r2SCAN meta-GGA run on Ge7Sn (Pmn21), neutral Ge vacancy (site 1 of 7), 32-atom cell finished: average outward displacement of the defect's nearest neighbors = -0.474 Å, displacement d_max of the most displaced host atom = 1.773 Å
PBE+D3(BJ) run on Sb2SeTe2 (#160), atomically thin sheet, 2 layers finished: average distance from each atom to its closest neighbor = 2.951 Å, vertical distance between the top and bottom atoms = 17.05 Å, avg. interlayer spacing = 9.791 Å